First-principles data

r²SCAN run on NbGaCa2N4 [I-4] finished: volume = 14.7 Å³/atom
r²SCAN run on Ga2SiN3 [Pmn21] finished: volume = 11.6 Å³/atom
r²SCAN run on TaMnBaN3 [C2/c] finished: volume = 14.7 Å³/atom
r2SCAN+U run on Cu5Nd4O11 [C2/m] finished: volume = 13.2 Å³/atom
r2SCAN+rVV10 run on Ga2CoSe3 [P63/mmc] finished: volume = 21.4 Å³/atom
r2SCAN+rVV10 run on GaHg5P2O [P21/c] finished: volume = 21.4 Å³/atom
r2SCAN+U run on In2Ni2O5 [P-1] finished: volume = 11.4 Å³/atom
r2SCAN+U+rVV10 run on BaFe2O3(OH)2·9H2O [P-1] finished: volume = 8.8 Å³/atom